The (010) surface of GeSiO4 (P21/c) (4.3 Å film) was studied in PBE (remark: doubtful: it includes the strain energy of another functional's geometry), where its specific surface energy equals 0.80 J m-2.

The (112̄0) surface of LiAgH₃ (R3c, #161) (10.0 Å thick film) was studied in MACE-MPA-0 (machine-learned potential), where its specific surface energy equals 0.27 J m-2.

The (111) surface of Al3Ni (Pm-3m) (6.7 Å film) was studied in r2SCAN+rVV10 (remark: doubtful: it includes the strain energy of another functional's geometry), where its specific surface energy equals 0.97 J m-2.

Within LDA, the (100) surface of CoFe (Cmmm) (4.2 Å film) (remark: doubtful: it includes the strain energy of another functional's geometry) is found to have a specific surface energy of 3.28 J m-2.

The (100) surface of AgAl (P2/m) (8.6 Å film) was studied in EAM (force field), where its specific surface energy equals 1.12 J m-2.

Within PET-MAD-S 1.6 (machine-learned potential), the (110) surface of Ta3NbC4 (P4/mmm) (11.2 Å film) is found to have a specific surface energy of 1.47 J m-2.

The (11-20) surface of AlGaAs2 (P3m1) (12.0 Å film) was studied in PET-MAD-S 1.6 (machine-learned potential), where its specific surface energy equals 0.69 J m-2.

Within revPBE, the (112̄0) surface of AgInTe₂ (R3m, #160) (6.6 Å thick film) (remark: doubtful: it includes the strain energy of another functional's geometry) is found to have a specific surface energy of 0.03 J m-2.